First-principles data

crystal; symmetry; system; theory; remark; result
baddeleyite-type HfO₂; -; Coᵢ, S = 1 center with charge +1, pseudo-Ci symmetry; r2SCAN on HSE06 geometries; -; "total spin-up minus spin-down population of the Co atoms 1.87 electrons; total spin-up minus spin-down population of the Hf atoms -0.05 electrons; total spin-up minus spin-down population of the O atoms 0.17 electrons"
fluorinated monoclinic-phase ZrO₂(1̄11) in a rearranged configuration carrying F, with O atoms replaced at an areal density of 2.3 nm⁻², each by 2 F; -; surface unit cell of 1.33 nm²; HSE06//r2SCAN+rVV10; a rebuilt layer, which a real surface needn't reach; change in vacuum level on surface modification, aligned to the potential in the slab interior -0.33 eV
Si₃Ge:In (P-4m2, [In] = 7.5×10²⁰ cm⁻³, 2.08% of Si sites); -; ordered alloy, periodic array of neutral dopants, site beside 2 Si and 2 Ge, at the undoped r2SCAN lattice, site symmetry mm2, no spin-orbit coupling; TASK on r2SCAN geometries; "not checked against measurements; another form is close in energy, and other methods may prefer it"; Fermi energy below the valence band edge for jellium doping of the pure host to the same hole density 0.317 eV
F at a subsurface interstitial site of Si-terminated Mo₃Si(110); -; 1.5 F atoms/nm², lowest-energy site 2.15–4.3 Å below the surface; r2SCAN+rVV10 on rescaled rev-vdW-DF2 geometries; the same calculation in rev-vdW-DF2 missed its lab check on pure metals; "absorption energy of fluorine with respect to gaseous HF minus half a molecule of H₂ (negative values are exothermic) 4.25 eV; energy relative to adsorbed F 5.47 eV"
amorphous In-Ga mixed oxide with a molar In-to-Ga ratio of 3:1; -; Ga atom (bonded to 4 O at 1.83 to 1.88 Å), quenched sample no. 4, free of defects; LAK on r2SCAN geometries; "such values missed their lab check; a learned potential made the glass"; ⁷¹Ga QCC (C_Q) 14.2 MHz
iron-doped wurtzite AlN (16.7% of cation sites); -; zero pressure, one Al₄₀Fe₈N₄₈ SQS; r2SCAN+rVV10; "this method missed its lab check; an electronic state is unsure"; thickness coupling coefficient kt² 5.5 %
stepped 4H-SiC(0001̄) surface with bilayer steps, H-terminated except at the reaction site; -; reaction SiH2(g) + CH3* → CH2(SiH3)* (insertion in a surface bond) at a surface Si atom at a step's edge, neighbouring Si atom carrying H, lateral cell area 2.62 nm²; ωB97M-V//r2SCAN+rVV10; "not checked against measurements; a structure isn't fully relaxed"; ΔETS with reactants at infinite separation as reference 0.78 eV
La substituting for Hf at the 180° domain wall on (100) in ferroelectric orthorhombic (Pca2_1) HfO₂; -; with the tetragonal pattern reversed and the polar layers in register, charge -1, defect at (0, 0, 0) of the non-polar parent's cell, one defect per 51 Å² of wall; r2SCAN+rVV10; "not checked against measurements; uncorrected for its images' field, which can attract the wall"; "binding energy between defect and domain wall, Eb > 0 for attraction 0.435 eV; magnitude of the defect energy difference between the two domains 0.004 eV"
VCl₄ on α-cristobalite SiO₂(101) with 4.9 single silanols per nm²; -; not dissociated, surface concentration 0.61E14 cm-2; RPBE-D3//r2SCAN+rVV10; the same calculation in r2SCAN+rVV10 missed its lab check; adsorption energy, defined as E(adsorbate/surface) − E(surface) − E(free adsorbate) -0.44 eV
amorphous In-Zn mixed oxide with a molar In-to-Zn ratio of 1:1; -; "O atom (bonded to 1 In and 2 Zn; 3.21 Å from the defect) at an O vacancy (charge 0; the missing O was bonded to 2 In and 1 Zn; nearest metals In at 1.7 Å, Zn at 2.0 Å, In at 2.2 Å, In at 3.1 Å and Zn at 3.8 Å)"; HSE06 on r2SCAN geometries; "such values missed their lab check; a learned potential made the glass"; electric quadrupole coupling constant C_Q of the O-17 nucleus 4.66 MHz
RP Sr₃Zr₂O₇; -; (001) film at +2% biaxial strain, space group Cmc21, the ideal Ruddlesden-Popper cell's axes a ≤ b; DFT-LDA; not checked against measurements; "a-axis lattice constant 4.149 Å; b lattice parameter 4.149 Å; length of lattice vector c 20.217 Å; V_cell/Z 174.02 Å3; avg. ∠M–X–M (X = anion linking MX₆ octahedra) 157.3 degrees"
Al₃Li; Pm3̄m; Alᵢ; RPBE; "the same calculation in r2SCAN missed its lab check on diffusion in compounds; its lowest form is Al on Li's site plus Li interstitial"; "diffusion energy barrier 0.07 eV; diffusion activation energy Q, E_f + Em, stoichiometric composition at 300 °C 2.26 eV; Em relative to the lowest metastable minimum on the path 0.02 eV"
IrAl; Pm3̄m; chemical (antisite) disorder, long-range order parameter S = 0.00, with 1 fully ordered and 0 fully disordered; GGA-PBEsol; "the lattice partly rebuilt itself on relaxing; a cell changed shape, which a film might not allow"; "minimum Al–Al nearest-neighbor distance 2.50 Å; closest Al···Ir contact 2.33 Å; minimum Ir–Ir nearest-neighbor distance 2.56 Å"
YCu4In; F-43m; r2SCAN structure; r2SCAN meta-GGA; its Fermi surface is small, so slight doping could change this greatly; resistivity–mean free path product, constant-λ approximation 256 ×10⁻¹⁶ Ω m²
gaseous Sr(allyl)2; -; name: bis(allyl)strontium; binary-encounter-Bethe (BEB) theory on Hartree-Fock orbitals with an ωB97M-V threshold; not checked against measurements; "Maxwellian electron-impact ionization rate coefficient at Te = 2 eV 2e-15 m³/s; Maxwellian electron-impact ionization rate coefficient at Te = 3 eV 9.8e-15 m³/s; Maxwellian electron-impact ionization rate coefficient at Te = 5 eV 4.2e-14 m³/s; Maxwellian electron-impact ionization rate coefficient at Te = 10 eV 1.7e-13 m³/s"
ZnInGaO₄; R3m; Hf_Zn; HSE06 + a hydrogenic model with r2SCAN's band mass; "spin-orbit coupling matters here, and is left out; less sure for a partly filled d or f shell; the host's gap may be too narrow"; "(2+/+) CTL above the VBM 2.93 eV; (2+/+) CTL below the CBM 0.11 eV; (+/0) CTL above the VBM 3.01 eV; (+/0) CTL below the CBM 0.03 eV"